First-principles data

InOI (Pmmn)
functional: a calculation of effective masses (r2SCAN on HSE06+D3's structure, without spin-orbit coupling)
hole effective mass in the lightest direction: 0.36 m₀
mh* along the heaviest direction: 33.36 m₀
vertical energy spacing from the valence band edge to the next band below: 0.22 eV
minimum interband spacing to the next-higher band over near-edge electron states: 2.08 eV
closest approach in energy of the top valence band to the next lower band around the VBM: 0.00 eV

ZnSiSbAs (Cc, #9)
functional: r2SCAN
hole effective mass in the lightest direction: 0.16 m₀
mh* along the heaviest direction: 0.46 m₀
hole DOS mass: 0.30 m₀
vertical energy spacing from the valence band edge to the next band below: 0.16 eV
closest approach in energy of the top valence band to the next lower band around the VBM: 0.09 eV
energy separation between the VBM and the opposite-spin valence band edge: 0.00 eV

LiMnBr3 (R-3, #148)
functional: r2SCAN+U
hole effective mass in the lightest direction: 2.89 m₀
vertical energy spacing from the valence band edge to the next band below: 0.27 eV

double perovskite Ba2MgWO6 (Fm-3m, #225)
functional: a calculation of effective masses (r2SCAN on HSE06's structure, without spin-orbit coupling)
hole effective mass in the lightest direction: 2.27 m₀
mh* along the heaviest direction: 2.27 m₀
vertical energy spacing from the valence band edge to the next band below: 0.00 eV
minimum interband spacing to the next-higher band over near-edge electron states: 0.77 eV
closest approach in energy of the top valence band to the next lower band around the VBM: 0.00 eV